Simulation summary

crystal	symmetry	theory	result
orthorhombic perovskite potassium calcium fluoride	-	r²SCAN	linear pressure coefficient of E_g 116 meV/GPa; calculated dE_g/d ln V -6.13 eV; calculated change in the smallest direct energy gap per unit volumetric strain -6.19 eV; incompressibility K 52.8 GPa
Sr2RhPtAl4	Amm2, No. 38	r²SCAN	lightness in the CIE L*a*b* color space 75; redness (a*) 5; b* value 14; CIE 1976 a,b chroma 15
Hf5TaC4	C2/m, No. 12	r²SCAN	Drude plasma frequency 2.89 eV; root mean square (RMS) electron velocity on the Fermi surface 3.02 ×10⁵ m/s; ρ·λ 21.9 ×10⁻¹⁶ Ω m²; smallest intraband plasma frequency 2.42 eV; ħω_p (max) 3.42 eV; product of resistivity and electron mean free path along the most favourable axis 16.1 ×10⁻¹⁶ Ω m²
Ag2HgSiSe2S2	C2	r²SCAN shifted to the HSE06 gap	static refractive index n(0) 2.67; high-frequency relative permittivity 7.11; real part of the complex refractive index at 589 nm 2.94; Δn (long-wavelength limit) 0.061; birefringence Δn at 589 nm 0.143; direct-transition absorption onset at α = 1 × 10⁴ cm⁻¹ 1.46 eV